- BaPb2Cl6 (space group P-62m): an optimally tuned hybrid with spin-orbit coupling calculated band gap E_g 4.6 eV
- perovskite lanthanum rhodium oxide: Boltzmann equation in r2SCAN κ_l,avg (300 K, phonon BTE, r2SCAN) 6.14 W/m·K, κ_L,max/κ_L,min at 300 K (r2SCAN, BTE) 1.09, 300 K lattice thermal conductivity (LTC) in the lowest-κ direction from r2SCAN Boltzmann transport calculations 5.87 W/m·K [observed: thermal conductivity = 1.5 W/(m K) (GdFeO3 type, polycrystal, 300 K)]
- Ti5ZnBi3 (space group P63/mcm): r2SCAN+rVV10 volume per atom 19 Å³ per atom
- LuCo2Si2 (space group I4/mmm): r2SCAN meta-GGA density ρ 8.34 g/cm^3, decomposition energy (negative if stable) -90 meV atom⁻¹, E_coh 5.37 eV per atom, Fermi-level density of states 0.39 per eV per atom
- Li6Zr4S11 (space group C2/m): HSE06 hybrid DFT calculated direct gap E_g^dir 1.94 eV
- Ag2GeS3 (space group Cmc21): r2SCAN, of the electrons alone index of refraction 2.682, birefringence magnitude 0.144
- ScHfP2 (space group R-3m): r2SCAN meta-GGA E_f -1.6 eV per atom
- anti-K2NiF4-type K4OBr2: r2SCAN meta-GGA high-frequency dielectric constant 2.56
- Ba2BiScO6 (space group Fm-3m): r2SCAN+rVV10 E_f -2.8 eV per atom
- ordered Cs0.2Li0.8Br0.2Cl0.8 (space group Amm2): r2SCAN meta-GGA density ρ 2.62 g/cm^3, decomposition energy (negative if stable) 13 meV atom⁻¹, E_coh 3.40 eV per atom
- Na3GeS3 (space group R-3): r2SCAN+rVV10 E_f -1.1 eV per atom
- P2O5 (space group Fdd2): r2SCAN+rVV10 lowest zone-centre optical mode frequency 87 cm⁻¹, frequency of the highest optical mode at the Γ point (LO–TO splitting included) 1409 cm⁻¹